First-principles data

crystal  space group  system  method  result
LiNbFe2P2  P4mm  -  r²SCAN  density 5.79 g/cm^3; E_coh 4.63 eV/atom; density of states at the Fermi level 0.283 per eV per atom
Al2SnO5  Cmcm, no. 63  -  r2SCAN+rVV10  density 4.82 g/cm^3; decomposition energy (negative if stable) 110 meV per atom; E_coh 5.88 eV/atom
CuCo2Se3  P2/m  -  r2SCAN+rVV10  computed band-gap energy 0.00 eV
YMo3N6  P63/mcm, no. 193  -  r²SCAN  atomic volume 12.7 Å^3/atom
Ti2SnO5  P21/c, no. 14  -  r2SCAN+rVV10  heat of formation -2.88 eV/atom
Li2FeF4  P4/mmm, no. 123  -  r2SCAN+U  heat of formation -2.72 eV/atom
Ba2OsC2  Cmcm  -  r²SCAN  atomic volume 23.8 Å^3/atom
NiAuTe  I4/mmm, no. 139  -  r2SCAN+rVV10  density 11.17 g/cm^3; decomposition energy (negative if stable) 223 meV per atom; E_coh 3.66 eV/atom; density of states at the Fermi level 0.54 per eV per atom
Zr2FeN  P63/mmc, no. 194  -  r²SCAN  heat of formation -0.79 eV/atom
BiAl2O5  Pnma  -  r2SCAN+rVV10  net magnetic moment μ 0.00 Bohr magnetons per atom
Mg4HfPd15  P4/mmm, no. 123  -  r²SCAN  net magnetic moment μ 0.00 Bohr magnetons per atom
BaIn2BiSb  P21/m  -  r2SCAN+rVV10  bulk elastic modulus 32 GPa
Mn2O(PO4)  C2/c, no. 15  -  r2SCAN+U  maximum local magnetic moment 4.17 μ_B; magnetic polarization J 0.00 T; energy gain of the FM state over the most stable alternative spin configuration -20 meV per magnetic atom
Ba3B2  P4/mmm, no. 123  -  r²SCAN  density 3.53 g/cm^3; E_coh 3.93 eV/atom; density of states at the Fermi level 0.15 per eV per atom
YBiO  R-3m, no. 166  -  r2SCAN+rVV10  density 7.35 g/cm^3; decomposition energy (negative if stable) 189 meV per atom; E_coh 5.55 eV/atom; density of states at the Fermi level 0.17 per eV per atom
Ru2CuSn  Pm, no. 6  -  r²SCAN  density 10.88 g/cm^3; decomposition energy (negative if stable) 85 meV per atom; E_coh 4.91 eV/atom; density of states at the Fermi level 0.48 per eV per atom
Fe6ScGa2Ir3O18  P-31m, no. 162  -  r2SCAN, by a search for non-collinear orders  M_tot (noncollinear) 0.00 μB per formula unit
Ag4Cu3F10  Immm, no. 71  -  r2SCAN+U  bulk elastic modulus 84 GPa
SbTeI  P3m1, no. 156  orbitals: I Sb Te  r2SCAN+rVV10  computed smallest direct bandgap minus fundamental bandgap of an isolated layer 0.28 eV; isolated-layer ionization energy IE (work function if metallic) 5.53 eV; vacuum level offset ΔE_vac between the two sides of an isolated layer 0.50 eV; computed bulk-to-monolayer band-gap widening 0.42 eV; 2D magnetization M2D of a freestanding layer 0 μB per nm²
MoNi3As3  C2/m  -  r2SCAN+rVV10  atomic volume 13.9 Å^3/atom
Li2Se2O7  P-1, no. 2  (012) face  r²SCAN  surface formation energy 0.26 J/m^2
Cs2In3  I4/mmm  -  r2SCAN+rVV10  bulk elastic modulus 20 GPa
calcite-type VBO3  R-3c  start: HSE06  G0W0 from HSE06  HSE06+G0W0 band gap 3.59 eV; minimum spin-conserving direct band gap (HSE06+G0W0) 3.65 eV; spin splitting of the conduction band edge (HSE06+G0W0) 1.25 eV; VBM exchange splitting ΔEex (G₀W₀/HSE06) 2.13 eV
Au2RuMoO6  P-1, no. 2  -  r²SCAN  density 8.83 g/cm^3; decomposition energy (negative if stable) 70 meV per atom; E_coh 4.72 eV/atom; density of states at the Fermi level 0.23 per eV per atom